compound & space group & functional & remark & hole mass in the heaviest direction [mₑ] \\
\hline
AgI & R3m & r2SCAN+D4 & or more & 50 \\